compound & case & theory & remark & result \\
\hline
Mg-doped rutile TiO$_2$ with 1 Mg replacing Ti and 1 O vacancy per 8 formula units & lowest-energy arrangement identified, coherent (110) epitaxial film on IrO$_2$, Cm, a ≤ b in the ideal rutile setting, single-domain constant-strain response at 0 K & PBEsol & the same calculation in r2SCAN+rVV10 missed its lab check; functionals disagree on whether it's polar; for one orientation of the dopants; the cell is polar, so this may be a frozen ferroelectric's response; its symmetry isn't settled; undoped rutile TiO2 comes out much too soft & lower bound on the mean static permittivity 68; static dielectric constant perpendicular to the film 73.8; lower bound on the static permittivity along a 77; lower bound on the static permittivity along b 77; static dielectric constant along c 49.5 \\
Sr$_4$Ti$_3$O$_{10}$ (Ruddlesden-Popper) & (001) film at +1% biaxial strain, space group Cmce, the ideal Ruddlesden-Popper cell's axes a ≤ b, single domain at 0 K and fixed strain & LDA & the same calculation in r2SCAN+rVV10 missed its lab check; functionals disagree on whether it's polar; one mode may be slightly unstable & lower bound on the mean static permittivity 2200; static dielectric constant perpendicular to the film 32.6; lower bound on the static permittivity along a 3300; lower bound on the static permittivity along b 3300; static dielectric constant along c 32.6 \\
rutile TiO2 with 1 Sr for Ti and 1 O vacancy in 8 formula units & lowest arrangement found, stress-free, space group Cm, the ideal rutile cell's axes a ≤ b, single domain at 0 K and fixed strain & LDA & the same calculation in r2SCAN+rVV10 missed its lab check; a very soft mode makes the permittivity uncertain along one axis; the cell is polar, so this may be a frozen ferroelectric's response; its symmetry isn't settled; undoped rutile TiO2 comes out much too soft & lower bound on the mean static permittivity 26; lower bound on the static permittivity along a 26; lower bound on the static permittivity along b 26; static dielectric constant along c 26.6 \\